## filled skutterudite LaOs$_4$As$_{12}$
DFT (r2SCAN) results
average QTAIM atomic volume of La: 20.7 Å3
average QTAIM atomic volume of Os: 18.2 Å3
average QTAIM atomic volume of As: 18.5 Å3

## monoclinic Sb$_2$F$_7$ [#11]
r2SCAN+rVV10 results
average QTAIM atomic volume of Sb: 15.1 Å3
average QTAIM atomic volume of F: 14.6 Å3

## CaCu6Ga2 [P4/mmm]
DFT (r2SCAN) results
average QTAIM atomic volume of Ca: 13.8 Å3
average QTAIM atomic volume of Cu: 13.5 Å3
average QTAIM atomic volume of Ga: 19.1 Å3

## orthorhombic V$_{11}$Rh [#71]
DFT (r2SCAN) results
average QTAIM atomic volume of V: 12.6 Å3
average QTAIM atomic volume of Rh: 20.2 Å3